## NbNi₂Zn₃ [No. 123]
HSE results
D(E) averaged from about 0.2 eV below to about 0.2 eV above EF: 0.361 states/eV per atom

## RuIrCuZn [No. 216]
LDA results
remark: doubtful: the average over energy may be far from the value at the Fermi level itself, and can even change the other way
D(E) averaged from about 0.2 eV below to about 0.2 eV above EF: 0.918 states/eV per atom